Calculated properties

monoclinic potassium tin hydride KSnH in P21/m, No. 11 by r2SCAN+rVV10 → monolayer electron affinity 1.88 eV, vertical distance between the top and bottom atoms of a layer 3.81 Å, layer-to-layer distance in the crystal 6.56 Å, closest atomic contact between neighboring layers 3.75 Å
tetragonal Bi2OSe2 in P4/nmm, No. 129 by r2SCAN+rVV10 → monolayer electron affinity 4.14 eV, vertical distance between the top and bottom atoms of a layer 11.82 Å, lattice strain on going from bulk to free-standing monolayer -0.5 %, layer-to-layer distance in the crystal 14.62 Å, closest atomic contact between neighboring layers 3.46 Å
monoclinic ThSe2Cl2 in C2/m, No. 12 by r2SCAN+rVV10 → monolayer electron affinity 3.97 eV, vertical distance between the top and bottom atoms of a layer 4.47 Å, layer-to-layer distance in the crystal 6.36 Å, closest atomic contact between neighboring layers 3.35 Å
rhombohedral CmHCl2 in R3m, No. 160 by r2SCAN+rVV10 → monolayer electron affinity 3.71 eV, vertical distance between the top and bottom atoms of a layer 3.56 Å, lattice strain on going from bulk to free-standing monolayer 0.0 %, layer-to-layer distance in the crystal 6.48 Å, closest atomic contact between neighboring layers 3.67 Å
monoclinic Sn2O3 (ditin trioxide) in C2/m, No. 12 by r2SCAN+rVV10 → monolayer electron affinity 3.25 eV, vertical distance between the top and bottom atoms of a layer 4.95 Å, layer-to-layer distance in the crystal 6.58 Å, closest atomic contact between neighboring layers 3.24 Å
trigonal HfS2 (hafnium disulphide) in P-3m1, No. 164 by r2SCAN+rVV10 → monolayer electron affinity 5.08 eV, vertical distance between the top and bottom atoms of a layer 2.88 Å, lattice strain on going from bulk to free-standing monolayer 0.0 %, layer-to-layer distance in the crystal 5.88 Å, closest atomic contact between neighboring layers 3.66 Å
monoclinic rubidium thallium plutonium selenide RbTlPuSe3 in P21/m, No. 11 by r2SCAN+rVV10 → monolayer electron affinity 4.62 eV, vertical distance between the top and bottom atoms of a layer 10.37 Å, layer-to-layer distance in the crystal 10.40 Å, closest atomic contact between neighboring layers 3.57 Å
rhombohedral NpH2Br in R-3m, No. 166 by r2SCAN+rVV10 → monolayer electron affinity 3.90 eV, vertical distance between the top and bottom atoms of a layer 7.28 Å, lattice strain on going from bulk to free-standing monolayer 0.0 %, layer-to-layer distance in the crystal 10.40 Å, closest atomic contact between neighboring layers 3.84 Å
trigonal GaSiSe3 in P-31m, No. 162 by r2SCAN+rVV10 → monolayer electron affinity 4.40 eV, vertical distance between the top and bottom atoms of a layer 3.32 Å, lattice strain on going from bulk to free-standing monolayer 0.0 %, layer-to-layer distance in the crystal 6.68 Å, closest atomic contact between neighboring layers 3.85 Å
trigonal CaI2 (calcium diiodide) in P-3m1, No. 164 by r2SCAN+rVV10 → monolayer electron affinity 2.71 eV, vertical distance between the top and bottom atoms of a layer 3.55 Å, lattice strain on going from bulk to free-standing monolayer 0.0 %, layer-to-layer distance in the crystal 6.97 Å, closest atomic contact between neighboring layers 4.29 Å
BaBi2O4 in C2/m by r2SCAN+rVV10 → monolayer electron affinity 1.29 eV, vertical distance between the top and bottom atoms of a layer 7.11 Å, layer-to-layer distance in the crystal 9.80 Å, closest atomic contact between neighboring layers 3.44 Å
SiTeS in P21/c by r2SCAN+rVV10 → monolayer electron affinity 3.50 eV, vertical distance between the top and bottom atoms of a layer 3.83 Å, layer-to-layer distance in the crystal 6.82 Å, closest atomic contact between neighboring layers 3.84 Å
orthorhombic TaO2I in Cmcm, No. 63 by r2SCAN+rVV10 → monolayer electron affinity 4.83 eV, vertical distance between the top and bottom atoms of a layer 7.32 Å, lattice strain on going from bulk to free-standing monolayer 0.0 %, layer-to-layer distance in the crystal 10.50 Å, closest atomic contact between neighboring layers 4.17 Å
Sr2SI2 in R-3m by r2SCAN+rVV10 → monolayer electron affinity 3.64 eV, vertical distance between the top and bottom atoms of a layer 7.26 Å, lattice strain on going from bulk to free-standing monolayer 0.0 %, layer-to-layer distance in the crystal 10.67 Å, closest atomic contact between neighboring layers 4.27 Å
monoclinic C14H12F2MnO6 in P21/c, No. 14 by r2SCAN+rVV10 → monolayer electron affinity 2.92 eV, single-layer total magnetization 0.00 μB per formula unit, vertical distance between the top and bottom atoms of a layer 14.42 Å, layer-to-layer distance in the crystal 14.14 Å, closest atomic contact between neighboring layers 2.45 Å
trigonal bismuth tin telluride Bi2Sn2Te5 in P-3m1, No. 164 by r2SCAN+rVV10 → monolayer electron affinity 4.87 eV, vertical distance between the top and bottom atoms of a layer 15.38 Å, lattice strain on going from bulk to free-standing monolayer -0.6 %, layer-to-layer distance in the crystal 18.20 Å, closest atomic contact between neighboring layers 3.91 Å
monoclinic protactinium tin bromide PaSnBr6 in C2/m, No. 12 by r2SCAN+rVV10 → monolayer electron affinity 4.23 eV, vertical distance between the top and bottom atoms of a layer 3.88 Å, layer-to-layer distance in the crystal 5.81 Å, closest atomic contact between neighboring layers 3.87 Å
triclinic BaSbSe2F in P-1, No. 2 by r2SCAN+rVV10 → monolayer electron affinity 4.03 eV, vertical distance between the top and bottom atoms of a layer 10.58 Å, layer-to-layer distance in the crystal 13.72 Å, closest atomic contact between neighboring layers 3.67 Å
ZrTeSe2 in P21/m by r2SCAN+rVV10 → monolayer electron affinity 4.95 eV, vertical distance between the top and bottom atoms of a layer 6.87 Å, lattice strain on going from bulk to free-standing monolayer 0.0 %, layer-to-layer distance in the crystal 9.78 Å, closest atomic contact between neighboring layers 4.04 Å
rhombohedral Sb2TeSe2 in R-3m, No. 166 by r2SCAN+rVV10 → monolayer electron affinity 4.58 eV, vertical distance between the top and bottom atoms of a layer 7.15 Å, lattice strain on going from bulk to free-standing monolayer -0.5 %, layer-to-layer distance in the crystal 9.86 Å, closest atomic contact between neighboring layers 3.63 Å
tetragonal copper chromium sulfide Cu2CrS4 in P-42m, No. 111 by r2SCAN+rVV10 → monolayer electron affinity 5.10 eV, vertical distance between the top and bottom atoms of a layer 2.56 Å, lattice strain on going from bulk to free-standing monolayer 0.0 %, layer-to-layer distance in the crystal 5.12 Å, closest atomic contact between neighboring layers 3.51 Å
SbBO3 in P-1 by r2SCAN+rVV10 → monolayer electron affinity 2.07 eV, vertical distance between the top and bottom atoms of a layer 3.65 Å, layer-to-layer distance in the crystal 5.93 Å, closest atomic contact between neighboring layers 3.01 Å
NiPtS4 in C2/m by r2SCAN+rVV10 → monolayer electron affinity 5.56 eV, vertical distance between the top and bottom atoms of a layer 2.49 Å, layer-to-layer distance in the crystal 5.01 Å, closest atomic contact between neighboring layers 3.22 Å
monoclinic P2O3 (diphosphorus trioxide) in P21, No. 4, layer: kind 2 of 2 by r2SCAN+rVV10 → monolayer electron affinity 2.32 eV, vertical distance between the top and bottom atoms of a layer 1.88 Å, layer-to-layer distance in the crystal 3.98 Å, closest atomic contact between neighboring layers 3.14 Å
monoclinic PtBr2 (platinum dibromide) in P21/c, No. 14 by r2SCAN+rVV10 → monolayer electron affinity 4.28 eV, vertical distance between the top and bottom atoms of a layer 5.58 Å, layer-to-layer distance in the crystal 5.89 Å, closest atomic contact between neighboring layers 3.50 Å
orthorhombic lithium thallium copper sulfide LiTl2CuS2 in Ibam, No. 72 by r2SCAN+rVV10 → monolayer electron affinity 2.49 eV, vertical distance between the top and bottom atoms of a layer 5.75 Å, layer-to-layer distance in the crystal 8.26 Å, closest atomic contact between neighboring layers 3.78 Å
TlPaI6 in C2/m by r2SCAN+rVV10 → monolayer electron affinity 4.96 eV, vertical distance between the top and bottom atoms of a layer 4.20 Å, layer-to-layer distance in the crystal 6.18 Å, closest atomic contact between neighboring layers 4.12 Å
monoclinic indium tantalum selenide InTaSe4 in C2/m, No. 12 by r2SCAN+rVV10 → monolayer electron affinity 5.62 eV, vertical distance between the top and bottom atoms of a layer 3.12 Å, layer-to-layer distance in the crystal 6.06 Å, closest atomic contact between neighboring layers 3.67 Å
Na2S·5H2O in Cmcm by r2SCAN+rVV10 → monolayer electron affinity 1.43 eV, vertical distance between the top and bottom atoms of a layer 5.12 Å, layer-to-layer distance in the crystal 6.18 Å, closest atomic contact between neighboring layers 2.22 Å
tetragonal AuI (gold monoiodide) in P42/ncm, No. 138 by r2SCAN+rVV10 → monolayer electron affinity 3.01 eV, vertical distance between the top and bottom atoms of a layer 4.38 Å, layer-to-layer distance in the crystal 7.07 Å, closest atomic contact between neighboring layers 4.07 Å
orthorhombic ZrOF2 (zirconium oxydifluoride) in Pca21, No. 29 by r2SCAN+rVV10 → monolayer electron affinity 3.41 eV, vertical distance between the top and bottom atoms of a layer 5.03 Å, lattice strain on going from bulk to free-standing monolayer 0.0 %, layer-to-layer distance in the crystal 7.44 Å, closest atomic contact between neighboring layers 2.78 Å
monoclinic InSe (indium(II) selenide) in C2/m, No. 12 by r2SCAN+rVV10 → monolayer electron affinity 3.61 eV, vertical distance between the top and bottom atoms of a layer 3.38 Å, layer-to-layer distance in the crystal 4.42 Å, closest atomic contact between neighboring layers 3.47 Å